{"formula": "AgIrCaBaN", "sg": "Imma", "xc": "DFT-r2SCAN", "mean distance from Ca to its 2 nearest neighbours [Å]": 2.610}
{"formula": "Ca2SrBa3F6", "sg": "C2/m", "xc": "DFT-r2SCAN", "mean distance from Ca to its 2 nearest neighbours [Å]": 2.266, "mean distance from Sr to its 2 nearest neighbours [Å]": 2.392}